Simulation summary

We ran HSE06 (relaxed in HSE06) + transition-state theory with r²SCAN prefactors on amorphous InGaZnO4 containing an H_i defect (mean over sites) (remark: a learned potential made the glass; not checked against measurements; leaves out hops that are too fast for the theory, which lowers the mean) and found that its log10 of the intersite proton jump rate in Hz at 400 °C, lowest-barrier hop between O sites, charge state +1 is 8.4.